Simulation summary

formula, case, method, remark, Bader charge of Sn (at the start of migration) [e], net spin moment (at the start of migration) [μB], distance from Sn to its nearest atom (at the start of migration) [Å], strain energy of the glass (at the start of migration) [eV]
an extra Sn atom in amorphous SiOCN with 11% H, "charge 0, mean over cells", r2SCAN, the glass is a bond-switching model, 0.99, 0.0, 1.93, 4.39